Formula	Space group	Case	Theory	Remark	Result	measured
rutile-type vanadium(II) fluoride	-	(001) surface, slab thickness = 8.1 Å	HSE06	-	magnetic moment per atom 1.00 μ_B/atom	-
CoSi2	I4/mmm	Al substituting for Si, under -1.2% of biaxial strain in the (001) plane, 1 in 16	PBE	-	substitution energy E_sub 0.20 eV	-
Al₂AsSb	#160	Se_Sb defect, 1/7 substitution	PET-OMAD-S (machine-learned potential)	-	substitution energy E_sub -1.16 eV	-
In	Fm-3m	(111) surface, 10.7 Å film	PET-OMAD-S (machine-learned potential)	-	surface energy 0.39 J m-2	In (I4/mmm): mean surface energy = 0.674 J/m² (high temperature, near melting point)
GePb₂	#119	(100) surface, slab thickness = 9.3 Å	PBE	-	surface energy 0.09 J m-2	-
NbWSe3Te	P3m1	-	r2SCAN	doubtful	D(E) averaged from about 0.4 eV below to about 0.4 eV above EF 0.451 states/eV per atom	-
lithium oxide	#225	(111) surface, slab thickness = 21.4 Å	PBEsol	-	calculated electronic band gap 3.00 eV	bulk Li2O (Fm-3m): band gap = 8.0 eV (single crystal)
TaWSe₄	#8	nanosheet, 1L nanosheet	PBE	-	D(E) averaged from about 0.2 eV below to about 0.2 eV above EF 0.561 states/eV per atom	-
SnBiSbTe₄	#160	Pb_Bi defect, 1/4 substitution	LDA	-	calculated energy separation between the highest filled and lowest empty states 0.000 eV	-
alpha-titanium	-	Sc_Ti defect, 1/36 substitution	PBEsol	-	D(E) averaged from about 0.4 eV below to about 0.4 eV above EF 1.276 states/eV per atom	-
PtPdNi₂Si₄	#6	-	PET-OMat-S (machine-learned potential)	-	mean atomic volume 13.6 Å^3/atom	-
Bi2InSb3Te9	Cm	sheet, 1 layer	PBE+D3(BJ)	-	calculated Eg (direct) 0.831 eV	-